DFT results

* monoclinic Al3Cu4Ru3 (Pm, No. 6): revTPSS average DOS within approximately ±0.2 eV of the Fermi level 0.527 states/eV per atom